Simulation summary

crystal & symmetry & method & density [g/cm³] & energy above competing phases [meV/atom] & states at Fermi level [per eV per atom] \\
\hline
Tm3As2S & Immm & DFT-r2SCAN & 8.59 & -5 & 0.23 \\